Simulation summary

With r²SCAN, we obtain for Ge1 Na1 Nd3 S7 [P63] a bulk modulus B of 67 GPa.